Simulation summary

Crystal; Symmetry; System; Method; Result
ordered PbS₀.₂₅Se₀.₂₅Te₀.₅; Pmm2; under biaxial strain of -1.6% in the (010) plane; PET-OMAD-S (machine-learned potential); "energy relative to the unstrained structure 6.866 meV per atom; mean in-plane stress σ_∥ (positive = tensile) -2.366 GPa"
Nb8CN7; C2/m; +1% uniaxial strain along [100], other dimensions held; PET-OMAD-S (machine-learned potential); "energy relative to the unstrained structure 1.621 meV per atom; uniaxial normal stress (compression negative) 4.903 GPa"